monoclinic SnGe₃SeTe₃ in Pm, (001) plane strained biaxially by -0.5%; r2SCAN+rVV10+SOC; elastic strain energy: 0.336 meV atom⁻¹; average in-plane stress (σxx + σyy)/2 (tensile > 0): -0.388 GPa
tetragonal Al₂CO in P4̄m2, (001) plane strained biaxially by -1%; TM; elastic strain energy: 1.545 meV atom⁻¹; average in-plane stress (σxx + σyy)/2 (tensile > 0): -2.219 GPa
TlSe-type InGaTe₂, (110) plane strained biaxially by -1%; HISS; elastic strain energy: 1.150 meV atom⁻¹; average in-plane stress (σxx + σyy)/2 (tensile > 0): -0.609 GPa
trigonal MgCdS₂ in P3m1, [11̄00] axis strained uniaxially by -2%; CHGNet 0.3.0+D3(BJ) (machine-learned potential); elastic strain energy: 0.574 meV atom⁻¹; longitudinal stress in uniaxial tension (+) or compression (−): -0.347 GPa
rhombohedral Y₃ScO₆ in R3̄, +2% uniaxial deformation along [112̄0], cell otherwise fixed; DFT (r2SCAN); elastic strain energy: 4.583 meV atom⁻¹; longitudinal stress in uniaxial tension (+) or compression (−): 5.131 GPa
cubic PtAg₃ in Pm3̄m, (111) plane strained biaxially by +1%; PET-OMAD-S (machine-learned potential); elastic strain energy: 2.175 meV atom⁻¹; average in-plane stress (σxx + σyy)/2 (tensile > 0): 2.097 GPa
monoclinic InSbS₃ in C2/m, (100) plane strained biaxially by -1%; rVV10; elastic strain energy: 1.515 meV atom⁻¹; average in-plane stress (σxx + σyy)/2 (tensile > 0): -0.971 GPa
orthorhombic GeS in Pnma, [001] axis strained uniaxially by +0.8%; DFT (LDA) (remark: doubtful: it relaxed to a cell whose proportions differ from the given one's by over 8%); elastic strain energy: 0.121 meV atom⁻¹; longitudinal stress in uniaxial tension (+) or compression (−): 0.273 GPa
orthorhombic Bi₂SiO₅ in Cmc2₁, applied [001]–[010] shear of +3.6%; DFT-PBEsol; elastic strain energy: 2.876 meV atom⁻¹; shearing stress: 1.849 GPa
tetragonal SnSi₇ in P4̄m2, +1% biaxial strain parallel to (001), zero out-of-plane strain; DFT (r2SCAN); elastic strain energy: 2.727 meV atom⁻¹; average in-plane stress (σxx + σyy)/2 (tensile > 0): 1.975 GPa
trigonal Cu₂Al₃ in P3̄m1, applied [112̄0]–[0001] shear of +2.4%; PET-OMat-S (machine-learned potential); elastic strain energy: 0.933 meV atom⁻¹; shearing stress: 0.851 GPa
monoclinic InAl₃Ga₃P₄Sb₃ in Cm, (001) plane strained biaxially by +1.5%; DFT-PBEsol; elastic strain energy: 3.919 meV atom⁻¹; average in-plane stress (σxx + σyy)/2 (tensile > 0): 1.702 GPa
rhombohedral LuAgSSe in R3̄m, (112̄0) plane strained biaxially by +3%; PET-MAD-S 1.6 (machine-learned potential); elastic strain energy: 7.055 meV atom⁻¹; average in-plane stress (σxx + σyy)/2 (tensile > 0): 1.696 GPa
hexagonal Ti₄GaSn in P6̄m2, (112̄0) plane strained biaxially by -4.5%; PET-OMAD-S (machine-learned potential); elastic strain energy: 50.21 meV atom⁻¹; average in-plane stress (σxx + σyy)/2 (tensile > 0): -12.11 GPa
Cu3N in Pm-3m, +3% uniaxial strain along [111], other dimensions held; AM05; elastic strain energy: 5.432 meV atom⁻¹; longitudinal stress in uniaxial tension (+) or compression (−): 4.358 GPa
SrLaAg2Ga2 in P-3m1, +2.4% uniaxial strain along [11-20]; HSE12 (remark: doubtful); elastic strain energy: 3.842 meV atom⁻¹
hexagonal Mo₂P₃ in P6̄m2, (0001) plane strained biaxially by +0.75%; PET-MAD-S 1.6 (machine-learned potential); elastic strain energy: 1.564 meV atom⁻¹; average in-plane stress (σxx + σyy)/2 (tensile > 0): 2.163 GPa
InAlSb2 in R3m, +0.8% uniaxial strain along [11-20]; PET-OMAD-S (machine-learned potential); elastic strain energy: 0.382 meV atom⁻¹; longitudinal stress in uniaxial tension (+) or compression (−): 0.493 GPa
C2BiO3 in C2/m, -2.4% biaxial strain in the (100) plane; rVV10; elastic strain energy: 6.900 meV atom⁻¹; average in-plane stress (σxx + σyy)/2 (tensile > 0): -3.345 GPa
tetragonal Ta₃Pd₂ in I4/mmm, (001) plane strained biaxially by -1%; EAM (force field); elastic strain energy: 1.241 meV atom⁻¹; average in-plane stress (σxx + σyy)/2 (tensile > 0): -1.131 GPa
pyrochlore Lu₂Ti₂O₇, [001] axis strained uniaxially by +0.5%; r2SCAN+rVV10+SOC; elastic strain energy: 0.281 meV atom⁻¹; longitudinal stress in uniaxial tension (+) or compression (−): 1.598 GPa
anatase TiO2 in I41/amd, -1% biaxial strain in the (100) plane; DFT (r2SCAN); elastic strain energy: 2.549 meV atom⁻¹; average in-plane stress (σxx + σyy)/2 (tensile > 0): -3.403 GPa
monoclinic Ag₄AuSn in C2, -3.6% uniaxial deformation along [001], cell otherwise fixed; DFT (LDA) (remark: doubtful); elastic strain energy: 14.80 meV atom⁻¹
monoclinic KSnFI₂ in P2₁/m, +3% biaxial strain parallel to (001), zero out-of-plane strain; SevenNet-l3i5+D3(BJ) (machine-learned potential) (remark: doubtful: it relaxed to a cell whose proportions differ from the given one's by over 8%); elastic strain energy: 6.565 meV atom⁻¹; average in-plane stress (σxx + σyy)/2 (tensile > 0): 1.008 GPa
H3SBr in R3m, -3% uniaxial strain along [1-100]; r2SCAN+D3(BJ) (remark: doubtful: it relaxed to a cell whose proportions differ from the given one's by over 8%); elastic strain energy: 1.001 meV atom⁻¹; longitudinal stress in uniaxial tension (+) or compression (−): -0.683 GPa
Al5AsSb4 in R3m, -0.8% biaxial strain in the (0001) plane; PET-MAD-S 1.6 (machine-learned potential); elastic strain energy: 1.381 meV atom⁻¹; average in-plane stress (σxx + σyy)/2 (tensile > 0): -0.974 GPa
rock salt MgO, [111] axis strained uniaxially by +0.75%; PET-OMat-S (machine-learned potential); elastic strain energy: 0.557 meV atom⁻¹; longitudinal stress in uniaxial tension (+) or compression (−): 2.438 GPa
wurtzite GaP, (112̄0) plane strained biaxially by +3%; rMS-RPBEl (remark: doubtful: the cell may not be fully relaxed); elastic strain energy: 25.86 meV atom⁻¹; average in-plane stress (σxx + σyy)/2 (tensile > 0): 5.339 GPa
rhombohedral KBrCl₂ in R3̄m, applied [11̄00]–[0001] shear of +4.5%; PET-MAD-S 1.6 (machine-learned potential); elastic strain energy: 0.049 meV atom⁻¹; shearing stress: -0.044 GPa
tetragonal InGaAsP in P4̄m2, [001] axis strained uniaxially by -1.5%; GFN1-xTB (tight binding); elastic strain energy: 0.860 meV atom⁻¹; longitudinal stress in uniaxial tension (+) or compression (−): -0.737 GPa
monoclinic Cd₆SeS₃Te₂ in C2, applied [100]–[010] shear of +1.2%; PET-OMAD-S+D3(BJ) (machine-learned potential); elastic strain energy: 0.247 meV atom⁻¹; shearing stress: 0.227 GPa
α-SnS, +2% uniaxial deformation along [001], cell otherwise fixed; DFT (r2SCAN); elastic strain energy: 0.898 meV atom⁻¹; longitudinal stress in uniaxial tension (+) or compression (−): 0.543 GPa